{"formula": "BaYCuTe3", "sg": "Cmcm", "xc": "HSE06 hybrid DFT", "computed least direct gap [eV]": 1.52, "computed band gap with spin-orbit coupling [eV]": 0.95}
{"formula": "CsLaPd4Si4 (001)", "sg": "P4/mmm", "xc": "r2SCAN meta-GGA", "surface energy [J/m²]": 0.32}
{"formula": "Bi8Ge3O18", "sg": "Cc", "case": "element: O, temperature: 1200, vacancies: 2", "xc": "PET-MAD corrected by r²SCAN, by classical dynamics", "log10 of O's tracer diffusion coefficient (or its upper limit) at 1200 K with 2% of its sites empty, in dynamics under a potential corrected by DFT [cm²/s]": -5.95, "log ionic conductivity of O (or its upper limit) at 1200 K with 2% of its sites empty [log₁₀ of S/cm]": -0.51}
{"formula": "CuMg(SO4)F", "sg": "P-1", "xc": "HSE06 hybrid DFT", "computed band gap [eV]": 4.10}